{"formula": "hydroxylated α-Al2O3(0001), with 15.3 bridging OH per nm², after adsorbing 0.7 HF per nm²", "case": "1.37 nm² cell", "xc": "r2SCAN+rVV10", "remark": "a rebuilt layer, which a real surface needn't reach; from a provisional projection", "average ICOHP of the H-O bonds for added H coordinated to 1 O [eV]": -9.12, "mean ICOBI per H–O bond, added H with 1 O neighbors": 0.82}
{"formula": "initially clean α-MoO₃(010) surface after adsorption of 7.0 HF molecules per nm²", "case": "1.29 nm² slab cell", "xc": "r2SCAN+rVV10", "remark": "a rebuilt layer, which a real surface needn't reach; from a provisional projection; the slab may be too thin", "average ICOHP of the H-O bonds for added H coordinated to 1 O [eV]": -8.91, "mean ICOBI per H–O bond, added H with 1 O neighbors": 0.70}
{"formula": "HF-adsorbed α-quartz SiO₂(0001) (1.4 molecules/nm², initially bare with Si–O–Si termination)", "case": "1.44 nm² slab cell", "xc": "r2SCAN+rVV10", "remark": "a rebuilt layer, which a real surface needn't reach; from a provisional projection", "average ICOHP of the H-O bonds for added H coordinated to 1 O [eV]": -9.62, "mean ICOBI per H–O bond, added H with 1 O neighbors": 0.72}
{"formula": "hydroxylated β-Ga₂O₃(010) slab with terminal and bridging OH densities of 5.8 and 5.8 nm⁻², respectively, plus 0.7 adsorbed HF per nm²", "case": "1.37 nm² slab cell", "xc": "r2SCAN+rVV10", "remark": "from a provisional projection", "average ICOHP of the H-O bonds for added H coordinated to 1 O [eV]": -9.25, "mean ICOBI per H–O bond, added H with 1 O neighbors": 0.76}
{"formula": "anatase TiO₂(001) bearing 4.7 terminal OH groups per nm², after uptake of 1.6 HF per nm²", "case": "1.28 nm² slab cell", "xc": "r2SCAN+rVV10", "remark": "a rebuilt layer, which a real surface needn't reach; from a provisional projection", "average ICOHP of the H-O bonds for added H coordinated to 1 O [eV]": -9.33, "mean ICOBI per H–O bond, added H with 1 O neighbors": 0.78}
{"formula": "fluorinated monoclinic HfO₂(001) at 7.6 bridging F per square nanometre, following adsorption of 3.8 HF per square nanometre", "case": "1.05 nm² slab cell", "xc": "r2SCAN+rVV10", "remark": "from a provisional projection; the starting surface has a lower form", "average ICOHP of the H-O bonds for added H coordinated to 1 O [eV]": -9.22, "mean ICOBI per H–O bond, added H with 1 O neighbors": 0.75}
{"formula": "otherwise bare Y₂O₃(111) slab in the bixbyite structure carrying 0.5 adsorbed HF per nm²", "case": "1.94 nm² slab cell", "xc": "r2SCAN+rVV10", "remark": "from a provisional projection", "average ICOHP of the H-O bonds for added H coordinated to 1 O [eV]": -9.36, "mean ICOBI per H–O bond, added H with 1 O neighbors": 0.82}
{"formula": "fluorinated (111) surface of bixbyite In₂O₃ with 3.4 bridging F atoms per nm², following adsorption of 4.5 HF per nm²", "case": "1.78 nm² slab cell", "xc": "r2SCAN+rVV10", "remark": "a rebuilt layer, which a real surface needn't reach; from a provisional projection", "average ICOHP of the H-O bonds for added H coordinated to 1 O [eV]": -9.12, "mean ICOBI per H–O bond, added H with 1 O neighbors": 0.74}
{"formula": "initially clean (101̄0) facet of wurtzite-phase ZnO with HCl adsorbed to an areal density of 6.0 × 10¹⁴ cm⁻²", "case": "1.34 nm² slab cell", "xc": "r2SCAN+rVV10", "remark": "from a provisional projection", "average ICOHP of the H-O bonds for added H coordinated to 1 O [eV]": -9.28, "mean ICOBI per H–O bond, added H with 1 O neighbors": 0.77}